First-principles data

formula	space group	system	theory	remark	result	experiment
ReMo₃Se₈	P-6m2, #187	-	rVV10	-	electronic density of states near the Fermi level (within about 0.4 eV) 0.344 states/eV per atom; shear modulus (VRH average) 27.15 GPa; Young's modulus (Voigt–Reuss–Hill average) 67.76 GPa; elastic tensor component C11 122.5 GPa; elastic tensor component C12 30.38 GPa; elastic tensor component C13 17.84 GPa	-
barium monoselenide	P6₃/mmc, #194	-	HSE06 hybrid DFT	doubtful: it includes the strain energy of another functional's geometry	formation energy per atom -2.2 eV/atom	BaSe (Fm-3m): formation enthalpy = -89 kcal/mol (298.15 K)
BaAl	Imma, #74	-	GGA-PBEsol	-	electronic density of states near the Fermi level (within about 0.2 eV) 0.681 states/eV per atom; mean carrier speed at the Fermi energy 4.640 10⁵ m/s; direction-averaged Drude plasma frequency 3.770 eV; ρ × λ (directional average) 20.40 10⁻¹⁶ Ω m²	-
TiNb₂Mo₂N₅	P3m1, #156	-	DFT-LDA	doubtful: it includes the strain energy of another functional's geometry	formation energy per atom -1.3 eV/atom	-
Cd₂Mg₂S₃Se	Amm2, #38	-	DFT-LDA	-	computed smallest valence-to-conduction band gap at the same k-point 1.460 eV	-
Ca2Y2AgAuSe2Te4	Amm2	on the lattice of Sr2Y2AgAuSe2Te4	HSE06 hybrid DFT	-	computed smallest valence-to-conduction band gap at the same k-point 1.609 eV	-
Ba₂CdB₂O₆	C2/m, #12	+2% uniaxial strain along [010]	GGA-PBEsol	-	computed band-gap energy 3.3 eV	-
LiNaMoSe₄	I-4, #82	-	r²SCAN+D3(BJ)	doubtful: it relaxed to a cell whose proportions differ from the given one's by over 8%; without LO-TO splitting	ω_max(Γ) 353 1/cm	-
YRu	P6₃/mmc, #194	-	HSE03	without LO-TO splitting	ω_max(Γ) 328 1/cm	-
wurtzite boron monoarsenide	P6₃mc, #186	at 4 GPa	HSE06 hybrid DFT	-	computed band-gap energy 1.8 eV	BAs (F-43m) at ambient pressure: band gap = 1.8 eV (approximate value)
La₂FeZnO₆	R-3, #148	at 10 GPa	AM05	-	electronic density of states near the Fermi level (within about 0.2 eV) 0.559 states/eV per atom; electron spin polarization in an energy window around EF -100 %; maximum spin magnetic moment on a single atom 1.677 μB	-
Pd₃Sn	R-3m, #166	-	r2SCAN meta-GGA	-	computed band-gap energy 0.0 eV	-
TeAsI	P3m1	-	r²SCAN+D3(BJ)	-	volume 32 Å^3/atom	-
InGa₂AsSb₂	P3m1, #156	-	HSE06 hybrid DFT	-	lowest optical phonon frequency at Γ (imaginary shown as negative) 38.22 1/cm	-
ordered CdS₀.₂Te₀.₈	R3m, #160	+1.6% uniaxial strain along [1-100]	Stillinger-Weber (force field)	-	strain energy 1.530 meV per atom; σ (uniaxial, tension positive) 0.979 GPa	-
PbTiF₆	Fm-3m, #225	-3% uniaxial strain along [001]	HSE06 hybrid DFT	-	computed band-gap energy 5.2 eV	-